Formula  Symmetry  Theory  Result
tetragonal calcium fluoroberyllate  I4_1/a  r²SCAN  first-neighbor distance r(Be–F) 1.56 Å; first-neighbor distance r(Ca–F) 2.34 Å
monoclinic Sr8Ag2In  C2/m  r²SCAN  first-neighbor distance r(Sr–Ag) 3.32 Å; first-neighbor distance r(Sr–In) 3.54 Å
C2H8I6N4S2  C2/c  r2SCAN+rVV10  first-neighbor distance r(H–N) 1.01 Å; first-neighbor distance r(C–N) 1.32 Å; first-neighbor distance r(C–S) 1.73 Å; first-neighbor distance r(S–I) 2.55 Å; first-neighbor distance r(H–I) 2.71 Å; dNN(I–I) 2.80 Å
Ti8Ru3Pd  P4/mmm  r²SCAN  first-neighbor distance r(Ti–Ru) 2.64 Å; first-neighbor distance r(Ti–Pd) 2.73 Å
C8H12Br2N5ORe  P-1  r2SCAN+rVV10  first-neighbor distance r(C–H) 1.09 Å; first-neighbor distance r(C–N) 1.15 Å; first-neighbor distance r(O–N) 1.19 Å; first-neighbor distance r(Re–N) 1.75 Å; first-neighbor distance r(Re–Br) 2.58 Å
tetragonal Rb2CdI2Cl2  I4/mmm  r2SCAN+rVV10  first-neighbor distance r(Cd–Cl) 2.64 Å; first-neighbor distance r(Cd–I) 2.92 Å; first-neighbor distance r(Rb–Cl) 3.46 Å
tetragonal ordered IrIn0.2Al0.8  P4/mmm  r²SCAN  first-neighbor distance r(Ir–Al) 2.54 Å; first-neighbor distance r(Ir–In) 2.87 Å
tetragonal CaSnGeCl6  P4_2nm  r2SCAN+rVV10  first-neighbor distance r(Ge–Cl) 2.63 Å; first-neighbor distance r(Ca–Cl) 2.71 Å; first-neighbor distance r(Sn–Cl) 2.82 Å
monoclinic FrMnTe2  C2/c  r2SCAN+rVV10  first-neighbor distance r(Mn–Te) 2.63 Å; first-neighbor distance r(Fr–Te) 3.94 Å
orthorhombic Ba12Cu5In  Immm  r²SCAN  dNN(Cu–Cu) 2.43 Å; first-neighbor distance r(Ba–Cu) 3.29 Å; first-neighbor distance r(Ba–In) 3.75 Å
Ac2SF4  R-3m  r²SCAN  first-neighbor distance r(Ac–F) 2.49 Å; first-neighbor distance r(Ac–S) 3.22 Å
MoPd6Pt2  C2/m  r²SCAN  first-neighbor distance r(Pd–Pt) 2.69 Å; first-neighbor distance r(Mo–Pd) 2.72 Å; dNN(Pd–Pd) 2.74 Å
tetragonal YPtAu2  I4/mmm  r²SCAN  dNN(Au–Au) 2.91 Å; first-neighbor distance r(Y–Pt) 2.91 Å
monoclinic Ba5In4  C2/m  r²SCAN  dNN(In–In) 2.87 Å; first-neighbor distance r(Ba–In) 3.49 Å
trigonal Sc2Au3Zn  P-3m1  r²SCAN  first-neighbor distance r(Au–Zn) 2.77 Å; first-neighbor distance r(Sc–Au) 2.80 Å
TiO(SeO4)  Pnma  r²SCAN  first-neighbor distance r(Se–O) 1.62 Å; first-neighbor distance r(Ti–O) 1.79 Å
Cs2Rb2IrO4  C2/m  r²SCAN  first-neighbor distance r(Ir–O) 1.92 Å; first-neighbor distance r(Rb–O) 2.90 Å; first-neighbor distance r(Cs–O) 2.93 Å
CaScBO4  P21/m  r²SCAN  first-neighbor distance r(B–O) 1.48 Å; first-neighbor distance r(Sc–O) 2.09 Å; first-neighbor distance r(Ca–O) 2.33 Å
monoclinic Tl2Y2UTe6  C2/m  r2SCAN+rVV10  first-neighbor distance r(U–Te) 3.07 Å; first-neighbor distance r(Y–Te) 3.08 Å; first-neighbor distance r(Tl–Te) 3.41 Å
trigonal HgFe2Br6Cl2  P-3  r2SCAN+U+rVV10  first-neighbor distance r(Fe–Cl) 2.14 Å; first-neighbor distance r(Fe–Br) 2.38 Å; first-neighbor distance r(Hg–Br) 2.81 Å
tetragonal LaCu4Si3  P4/mmm  r²SCAN  first-neighbor distance r(Cu–Si) 2.41 Å; dNN(Si–Si) 2.41 Å; first-neighbor distance r(La–Si) 3.13 Å
cubic Li3TlTiSe4  P-43m  r2SCAN+rVV10  first-neighbor distance r(Ti–Se) 2.37 Å; first-neighbor distance r(Li–Se) 2.64 Å; first-neighbor distance r(Tl–Se) 3.10 Å
monoclinic Sr2B5O9(OH)  P2_1/c  r²SCAN  first-neighbor distance r(H–O) 0.96 Å; first-neighbor distance r(B–O) 1.33 Å; first-neighbor distance r(Sr–O) 2.52 Å
orthorhombic RbGdCuSe3  Cmcm  r2SCAN+rVV10  first-neighbor distance r(Cu–Se) 2.41 Å; first-neighbor distance r(Gd–Se) 2.84 Å; first-neighbor distance r(Rb–Se) 3.44 Å
C18H28Cl4N4O10S2Zn  P-1  r2SCAN+rVV10  first-neighbor distance r(H–C) 1.09 Å; first-neighbor distance r(C–O) 1.25 Å; first-neighbor distance r(N–C) 1.32 Å; dNN(C–C) 1.40 Å; first-neighbor distance r(O–S) 1.44 Å; first-neighbor distance r(C–Cl) 1.72 Å
tetragonal LaAg2F8  I422  r²SCAN  first-neighbor distance r(Ag–F) 2.00 Å; first-neighbor distance r(La–F) 2.43 Å
orthorhombic C2H3ClCuN  Pnma  r2SCAN+rVV10  first-neighbor distance r(C–H) 1.09 Å; first-neighbor distance r(C–N) 1.16 Å; first-neighbor distance r(Cu–N) 1.85 Å; first-neighbor distance r(Cu–Cl) 2.38 Å
orthorhombic Mn5Rh  Cmmm  r²SCAN  dNN(Mn–Mn) 2.67 Å; first-neighbor distance r(Mn–Rh) 2.68 Å
orthorhombic Zr2Ni3  Fdd2  r²SCAN  dNN(Ni–Ni) 2.40 Å; first-neighbor distance r(Zr–Ni) 2.55 Å
monoclinic C10H13BiI2O2  C2/c  r2SCAN+rVV10  first-neighbor distance r(H–C) 1.08 Å; dNN(C–C) 1.39 Å; first-neighbor distance r(C–O) 1.44 Å; first-neighbor distance r(C–Bi) 2.23 Å; first-neighbor distance r(H–I) 2.98 Å
Zr2Pt2Zn  P4/mbm  r²SCAN  first-neighbor distance r(Zr–Pt) 2.67 Å; first-neighbor distance r(Pt–Zn) 2.90 Å
orthorhombic SrCuMn2Se4  Cmcm  r²SCAN  first-neighbor distance r(Cu–Se) 2.36 Å; first-neighbor distance r(Mn–Se) 2.67 Å; first-neighbor distance r(Sr–Se) 3.04 Å